Calculated properties

Within DFT-r2SCAN, ThCr2Si2-type Ir2YbSi2 is found to have an interband ε2 (0.5 eV) of 45, an interband ε2 (0.75 eV) of 37, an interband ε2 (1 eV) of 26, an interband ε2 (1.25 eV) of 22, an interband ε2 (1.5 eV) of 22 and an interband ε2 (2 eV) of 13. Ti5C4N [Immm] was studied in DFT-r2SCAN, where its states at the Fermi level per eV per atom of its element (Ti 3d) equals 0.24, its states at the Fermi level per eV per atom of its element (C 2p) equals 0.12 and its states at the Fermi level per eV per atom of its element (N 2p) equals 0.081. Within DFT-HSE06, the barium titanium iridium oxide Ba2Ti3Ir4O18 [P21/c] is found to have a computed band gap of 1.50 eV. Within DFT-r2SCAN, LaB2C2 [I4/mcm] is found to have a nearest neighbours (B–C) of 1.53 Å and a nearest neighbours (La–C) of 2.85 Å. Within DFT-r2SCAN, ScMgNi2 [P4/mmm] is found to have a plasma frequency of 5.76 eV, a rms Fermi velocity of 5.79 ×10⁵ m/s, a resistivity times mean free path of 8.94 ×10⁻¹⁶ Ω m², a lowest plasma frequency of 5.58 eV, a highest plasma frequency of 6.09 eV and a resistivity times mean free path along best axis of 7.47 ×10⁻¹⁶ Ω m². FePd3Pt12 [P4/mmm] was studied in DFT-r2SCAN, where its nearest neighbours (Fe–Pt) equals 2.72 Å, its nearest neighbours (Pt–Pt) equals 2.72 Å and its nearest neighbours (Pd–Pt) equals 2.77 Å. the V-Pd-Pt compound VPd3Pt [Cmcm] was studied in DFT-r2SCAN, where its plasma frequency equals 3.29 eV, its rms Fermi velocity equals 2.65 ×10⁵ m/s, its resistivity times mean free path equals 13.0 ×10⁻¹⁶ Ω m², its lowest plasma frequency equals 2.40 eV, its highest plasma frequency equals 3.82 eV and its resistivity times mean free path along best axis equals 9.87 ×10⁻¹⁶ Ω m². Within DFT-r2SCAN, the Sr-Mg-Ag-Sn compound SrMgAg4Sn2 [R-3m] is found to have a resistivity times mean free path along worst axis of 32.8 ×10⁻¹⁶ Ω m². the Zr-V-Mn compound Zr4V3Mn5 [Amm2] was studied in DFT-r2SCAN (remark: metallic, and in good metals electrons carry most of the heat), where its bulk over shear modulus equals 1.33, its longitudinal sound speed equals 4.78 km/s, its transverse sound speed equals 2.93 km/s, its mean sound speed equals 3.23 km/s, its Debye temperature equals 378 K and its minimum lattice thermal conductivity equals 0.91 W/(m K). the zirconium titanium silver carbide Zr2TiAgC [P4/mmm] was studied in DFT-r2SCAN, where its field gradient Vzz (Zr) equals -20.8 ×10²¹ V/m², its field gradient's asymmetry (Zr) equals 0.09, its quadrupole coupling size (Zr) equals 88.6 MHz, its highest NQR line (Zr) equals 26.5 MHz, its field gradient Vzz (Ti) equals -14.0 ×10²¹ V/m² and its field gradient's asymmetry (Ti) equals 0.00. Within DFT-r2SCAN, Heusler AlTaNi2 is found to have a bulk modulus of 211 GPa. Within r2SCAN+U, Ba2NdCu3O6 [P4/mmm] is found to have an electrons per atom (filled shells, O 2p) of 5.2 and a band centre from the valence band top (filled shells, O 2p) of -2.58 eV. the thallium plutonium oxide Tl4PuO5 [I4/m] was studied in DFT-HSE06, where its computed least direct gap equals 1.82 eV. the uranium nickel phosphide UNi2P2 [I4/mmm] was studied in DFT-r2SCAN, where its mean Bader charge (U) equals 1.61 e, its mean Bader charge (Ni) equals 0.02 e and its mean Bader charge (P) equals -0.82 e. Y8BTe4Se3 [R-3m] was studied in r2SCAN+rVV10, where its states at Fermi level with spin-orbit coupling equals 0.34 per eV per atom. Within r2SCAN+rVV10, the calcium lanthanum telluride CaLaTe2 [P63/mmc] is found to have a colour CIELAB (L*) of 55, a colour CIELAB (a*) of -6, a colour CIELAB (b*) of -4 and a colour CIELAB (C*) of 7. Within DFT-r2SCAN, the Sc-Ti-Co compound ScTi2Co2 [I4/mmm] is found to have a states at the Fermi level per eV per atom of its element (Sc 3d) of 0.60, a states at the Fermi level per eV per atom of its element (Ti 3d) of 0.58 and a states at the Fermi level per eV per atom of its element (Co 3d) of 0.28. Within r2SCAN+U, SrCo2P2O8 [P-1] is found to have a bulk modulus of 87 GPa. Within DFT-r2SCAN, the Sc-Mg-Ni compound Sc4MgNi5 [P4/mmm] is found to have an interband ε2 (3 eV) of 13 and an interband ε2 (5 eV) of 9.8. Within DFT-r2SCAN, the titanium nickel ruthenium antimonide Ti2NiRuSb2 [I-42d] is found to have a hole mass (in the ab plane) of 1.0 m_e and a hole mass (along c) of 0.97 m_e. the Nb-Ni-Ru-Pt compound NbNiRuPt [Pmmm] was studied in DFT-r2SCAN, where its electrons per atom (filled shells, Nb 4d) equals 4.1, its band centre from the Fermi level (filled shells, Nb 4d) equals -3.50 eV, its electrons per atom (filled shells, Ni 3d) equals 8.7, its band centre from the Fermi level (filled shells, Ni 3d) equals -2.15 eV, its electrons per atom (filled shells, Ru 4d) equals 7.4 and its band centre from the Fermi level (filled shells, Ru 4d) equals -2.75 eV. ScY2SbO7 [Imma] was studied in DFT-r2SCAN, where its gap slope with pressure equals 31.4 meV/GPa, its computed gap slope with log volume equals -5.64 eV, its computed least direct gap slope with log volume equals -5.51 eV and its hydrostatic bulk modulus equals 179 GPa. Within DFT-r2SCAN, Mg3In3Ga2 [C2/m] is found to have a volume of 21.6 Å³ per atom. Si(SeO3)2 [P21/c] was studied in DFT-r2SCAN, where its distance to the next valence band equals 0.00 eV.